{"compound": "amorphous InGaZnO4 generated with a cooling rate of 3 K/ps", "system": "In atom (bonded to 6 O at 2.09 to 2.25 Å), pristine, quenched model 1", "method": "r²SCAN", "remark": "such values missed their lab check, which had only other elements; a learned potential made the glass", "¹¹⁵In NMR quadrupolar coupling parameter C_Q [MHz]": 191, "η (EFG)": 0.36}